Calculated properties

rhombohedral Au6Si (R-3) was studied in HISS, where its density of states within about 0.2 eV of the Fermi energy equals 0.208 states/eV per atom.
Within DFT-HSE06, hexagonal BaCo2Ge (P63/mmc) (pressure: 1.5 GPa) is found to have a density of states within about 0.2 eV of the Fermi energy of 0.260 states/eV per atom, a spin polarization around the Fermi energy of -24.42 % and a maximum spin magnetic moment on a single atom of 1.932 μB.
tetragonal Cs3RhO4 (I4/mmm) was studied in SCAN (remark: doubtful: the run may have ended in a false, metastable or unconverged electronic or spin state), where its density of states within about 0.2 eV of the Fermi energy equals 1.451 states/eV per atom and its maximum spin magnetic moment on a single atom equals 0.000 μB.
Within AM05, rhombohedral Ta3In2 (R-3m) (pressure: 2 GPa) is found to have a density of states within about 0.2 eV of the Fermi energy of 0.615 states/eV per atom.
tetragonal CaCoNiGe2 (I-4m2) ((001) plane strained biaxially by -3%, remaining dimensions unchanged) was studied in DFT-PBEsol, where its density of states within about 0.2 eV of the Fermi energy equals 0.725 states/eV per atom, its maximum spin magnetic moment on a single atom equals 0.001 μB, its strain energy E_s equals 20.37 meV atom⁻¹ and its mean in-plane stress (negative in compression) equals -7.004 GPa.
alpha-NbPt3 was studied in TPSS, where its density of states within about 0.2 eV of the Fermi energy equals 0.603 states/eV per atom.
Ni2CuIn2 (P-3m1) (+3% biaxial strain in the (0001) plane) was studied in MGGAC, where its density of states within about 0.2 eV of the Fermi energy equals 0.547 states/eV per atom.
Within N12, cubic Y3AlN (Pm-3m) is found to have a density of states within about 0.2 eV of the Fermi energy of 0.388 states/eV per atom, a shear modulus (VRH average) of 69.82 GPa, a Hill-averaged Young's modulus of 168.8 GPa, an elastic stiffness c11 of 198.3 GPa, an elastic stiffness c12 of 46.00 GPa and an elastic stiffness c44 of 65.88 GPa.
tetragonal ZrCdAl2 (P4/mmm) was studied in DFT-r2SCAN, where its density of states within about 0.2 eV of the Fermi energy equals 0.245 states/eV per atom, its ⟨v_F⟩ equals 8.322 10⁵ m/s, its shear modulus (VRH average) equals 70.40 GPa, its Hill-averaged Young's modulus equals 172.2 GPa, its elastic stiffness c11 equals 192.9 GPa and its elastic stiffness c12 equals 67.04 GPa.
Ca2CdH6 (I4/mmm) was studied in DFT (LDA), where its density of states within about 0.2 eV of the Fermi energy equals 0.030 states/eV per atom.
tetragonal LaAu2Li2 (I4/mmm) was studied in WC, where its density of states within about 0.2 eV of the Fermi energy equals 0.485 states/eV per atom.
monoclinic CoNiGe2 (P21/m) was studied in DFT-r2SCAN, where its density of states within about 0.2 eV of the Fermi energy equals 0.496 states/eV per atom.
cubic ScCu2Zn (Fm-3m) was studied in DFT-PBEsol, where its density of states within about 0.2 eV of the Fermi energy equals 0.618 states/eV per atom, its ⟨v_F⟩ equals 4.905 10⁵ m/s, its shear modulus (VRH average) equals 33.76 GPa, its Hill-averaged Young's modulus equals 92.13 GPa, its elastic stiffness c11 equals 138.9 GPa and its elastic stiffness c12 equals 100.2 GPa.
Within DFT-PBEsol, AlCo3 (Pm-3m) (+1.5% biaxial strain in the (001) plane) is found to have a density of states within about 0.2 eV of the Fermi energy of 1.597 states/eV per atom, a ⟨v_F⟩ of 1.585 10⁵ m/s, a spin polarization around the Fermi energy of -76.66 %, a maximum spin magnetic moment on a single atom of 1.383 μB, a magnetocrystalline anisotropy K per atom (K > 0 for an easy axis) of 0.023 meV atom⁻¹ and a K_MCA (> 0 for an easy axis) of 0.334 MJ/m³.
trigonal Co5Al3 (P3m1) was studied in DFT (LDA), where its density of states within about 0.2 eV of the Fermi energy equals 0.884 states/eV per atom, its spin polarization around the Fermi energy equals -41.21 % and its maximum spin magnetic moment on a single atom equals 1.624 μB.
orthorhombic ScAl2BP4 (Imm2) (using the GaAl2BP4 cell parameters) was studied in DFT (LDA), where its density of states within about 0.2 eV of the Fermi energy equals 0.314 states/eV per atom.